First-principles data

| formula | symmetry | theory | result |
|---|---|---|---|
| Na2ZnSi2O6 | Fdd2 | DFT (r2SCAN) | electron density of states mass 0.48 m_e; effective density of conduction states at 300 K 8.3e+18 per cm³; distance to the next conduction band 1.34 eV; hole mass 10 m_e; hole density of states mass 14 m_e; effective density of valence states at 300 K 1.3e+21 per cm³ |
| CuP4O11 | P-1, No. 2 | DFT (r2SCAN) | electron density of states mass 14 m_e; effective density of conduction states at 300 K 1.4e+21 per cm³; distance to the next conduction band of its spin 0.00 eV; distance to the conduction bottom of the other spin 3.16 eV; hole density of states mass 12 m_e; effective density of valence states at 300 K 1e+21 per cm³ |
| SnRb2O3 | Cmcm, No. 63 | DFT (r2SCAN) | electron density of states mass 0.41 m_e; effective density of conduction states at 300 K 6.6e+18 per cm³; distance to the next conduction band 2.88 eV; hole mass 4.3 m_e; hole density of states mass 5.5 m_e; effective density of valence states at 300 K 3.2e+20 per cm³ |
| Cs4Pa3PuS12 | Im-3m | r²SCAN+rVV10 | electron density of states mass 8.7 m_e; effective density of conduction states at 300 K 6.4e+20 per cm³; distance to the next conduction band of its spin 0.00 eV; hole mass 0.75 m_e; hole density of states mass 3.2 m_e; effective density of valence states at 300 K 1.4e+20 per cm³ |
| ordered Mg0.5Zn0.5Se | Cm, No. 8 | r²SCAN+rVV10 | electron density of states mass 0.18 m_e; effective density of conduction states at 300 K 1.8e+18 per cm³; distance to the next conduction band 1.04 eV; hole mass 0.98 m_e; hole density of states mass 2.3 m_e; effective density of valence states at 300 K 8.7e+19 per cm³ |
| SnAuCsS3 | C2/m, No. 12 | r²SCAN+rVV10 | electron density of states mass 0.84 m_e; effective density of conduction states at 300 K 1.9e+19 per cm³; distance to the next conduction band 0.09 eV; hole mass 1.1 m_e; hole density of states mass 2.4 m_e; effective density of valence states at 300 K 9.3e+19 per cm³ |
| Fe2Na8O7 | P2_1/c, No. 14 | r²SCAN+U | electron density of states mass 0.54 m_e; effective density of conduction states at 300 K 1e+19 per cm³; distance to the next conduction band of its spin 0.36 eV; hole mass 20 m_e; hole density of states mass 9.9 m_e; effective density of valence states at 300 K 7.8e+20 per cm³ |
| C12H36Br8N6O2Pd3 | P-1, No. 2 | r²SCAN+rVV10 | electron density of states mass 6.2 m_e; effective density of conduction states at 300 K 3.9e+20 per cm³; distance to the next conduction band 0.59 eV; hole mass 6.9 m_e; hole density of states mass 6.7 m_e; effective density of valence states at 300 K 4.3e+20 per cm³ |
| GaCaIO6 | P-31c, No. 163 | DFT (r2SCAN) | electron density of states mass 0.59 m_e; effective density of conduction states at 300 K 1.1e+19 per cm³; distance to the next conduction band 0.51 eV; hole mass 7.5 m_e; hole density of states mass 11 m_e; effective density of valence states at 300 K 9.6e+20 per cm³ |
| Pb5P3O12F | P6_3/m, No. 176 | DFT (r2SCAN) | electron density of states mass 4.0 m_e; effective density of conduction states at 300 K 2e+20 per cm³; distance to the next conduction band 0.00 eV; hole mass 4.9 m_e; hole density of states mass 7.7 m_e; effective density of valence states at 300 K 5.4e+20 per cm³ |
| C9H12N4O | P-1 | r²SCAN+rVV10 | electron density of states mass 5.1 m_e; effective density of conduction states at 300 K 2.9e+20 per cm³; distance to the next conduction band 0.00 eV; hole mass 6.4 m_e; hole density of states mass 7.6 m_e; effective density of valence states at 300 K 5.2e+20 per cm³ |
| NaAgCuF6 | P42nm | DFT (r2SCAN) | electron density of states mass 3.2 m_e; effective density of conduction states at 300 K 1.4e+20 per cm³; distance to the next conduction band of its spin 0.49 eV; hole mass 6.1 m_e; hole density of states mass 9.7 m_e; effective density of valence states at 300 K 7.5e+20 per cm³ |